At the LDA + Kubo-Greenwood on PBEsol geometries level, randomly distributed C interstitials in CoSi (space group P2_13) (c = 6.2/100 per lattice site, no phonons, direction-averaged) (remark: not checked against measurements; unreliable and perhaps mostly an artifact, as the method gives even the perfect crystal a sizable resistivity; the host has few or slow carriers, so it may be off severalfold; the interstitials may not be on their most stable site; another site could change it twofold or more; a cell changed shape, which a film might not allow; not fully relaxed) shows a residual resistivity ρ_0 of 364 uOhm cm and a residual resistivity per unit defect concentration of 58 μΩ cm per % of sites. According to PBEsol + Kubo-Greenwood, random vacancies on the Al sublattice of AlNi (space group Pm-3m) (24% of Al sites, equivalent to 11.8 per 100 total lattice sites, no thermal vibrations, isotropic average) (remark: not checked against measurements; many defects may have changed form on relaxing; not fully relaxed) has a residual resistivity ρ_0 of 50.7 uOhm cm and a residual resistivity per unit defect concentration of 4.3 μΩ cm per % of sites. According to LDA + Kubo-Greenwood on PBEsol geometries, random vacancies on the Si sublattice of TiSi (space group Pnma) (24% of Si sites, equivalent to 12.0 per 100 total lattice sites, no thermal vibrations, isotropic average) (remark: not checked against measurements; may be somewhat high, as the method gives the perfect crystal a resistivity too; the host has few or slow carriers, so it may be off severalfold; the lattice partly rebuilt itself on relaxing; a cell changed shape, which a film might not allow; not fully relaxed) has a residual resistivity ρ_0 of 178 uOhm cm and a residual resistivity per unit defect concentration of 15 μΩ cm per % of sites. According to r2SCAN + Kubo-Greenwood on PBEsol geometries, randomly placed Cu atoms on Al sites in RhAl (space group Pm-3m) (6.1 per 100 lattice sites, or 12% of the Al sites, atoms at rest, averaged over directions) (remark: not checked against measurements; the extrapolation to zero broadening is over 20% unsure) has a residual resistivity ρ_0 of 35.0 uOhm cm and a residual resistivity per unit defect concentration of 5.7 μΩ cm per % of sites. At the LDA + Kubo-Greenwood on PBEsol geometries level, random substitution of iridium by phosphorus in Ir (space group Fm-3m) (c = 5.8/100 per lattice site, no phonons, direction-averaged) (remark: not checked against measurements; spin-orbit coupling, which is left out, would probably raise it) shows a residual resistivity ρ_0 of 29.8 uOhm cm and a residual resistivity per unit defect concentration of 5.2 μΩ cm per % of sites. At the PBEsol + Kubo-Greenwood level, random vacancies on the Al sublattice of Al2Cu (space group I4/mcm) (18% of Al sites, equivalent to 11.9 per 100 total lattice sites, no thermal vibrations, isotropic average) (remark: not checked against measurements; the lattice partly rebuilt itself on relaxing; a cell changed shape, which a film might not allow) shows a residual resistivity ρ_0 of 38.6 uOhm cm and a residual resistivity per unit defect concentration of 3.2 μΩ cm per % of sites. At the r2SCAN + Kubo-Greenwood on PBEsol geometries level, random substitution of nitrogen by hydrogen in Mo2N (space group I4_1/amd) (9% of N sites, equivalent to 3.1 per 100 total lattice sites, no thermal vibrations, isotropic average) (remark: not checked against measurements; the perfect host distorts too; even the perfect host changes shape in PBEsol, so it may not keep this structure) shows a residual resistivity ρ_0 of 47.4 uOhm cm and a residual resistivity per unit defect concentration of 15 μΩ cm per % of sites. At the r2SCAN + Kubo-Greenwood on PBEsol geometries level, Ta30Ti45N25 in the amorphous state (melt-quench model, fixed atomic positions) (remark: this method missed its lab check on glasses; one sample is partly crystalline; a learned potential made the glass) shows a residual resistivity of 201 uOhm cm. According to r2SCAN + Kubo-Greenwood on PBEsol geometries, random vacancies on the Ti sublattice of TiN (space group Fm-3m) (12% of Ti sites, equivalent to 5.8 per 100 total lattice sites, no thermal vibrations, isotropic average) (remark: not checked against measurements) has a residual resistivity ρ_0 of 64.4 uOhm cm and a residual resistivity per unit defect concentration of 11 μΩ cm per % of sites. According to LDA + Kubo-Greenwood on PBEsol geometries, random substitution of iridium by silicon in IrSi (space group Pnma) (6% of Ir sites, equivalent to 3.0 per 100 total lattice sites, no thermal vibrations, isotropic average) (remark: not checked against measurements; part may come from the host's own distortion; a cell changed shape, which a film might not allow) has a residual resistivity ρ_0 of 135 uOhm cm and a residual resistivity per unit defect concentration of 45 μΩ cm per % of sites. At the r2SCAN + Kubo-Greenwood on PBEsol geometries level, amorphous MoSi2 (melt-quenched, atoms at rest) (remark: this method missed its lab check on glasses; the true value may be far higher, owing to localization; such Si-rich glasses come out far too low; a learned potential made the glass) shows a residual resistivity of 432 uOhm cm. At the r2SCAN + Kubo-Greenwood on PBEsol geometries level, random vacancies on the Si sublattice of VSi2 (space group P6_222) (5% of Si sites, equivalent to 3.2 per 100 total lattice sites, no thermal vibrations, isotropic average) (remark: not checked against measurements; the host has few or slow carriers, so it may be off severalfold) shows a residual resistivity ρ_0 of 129 uOhm cm and a residual resistivity per unit defect concentration of 41 μΩ cm per % of sites.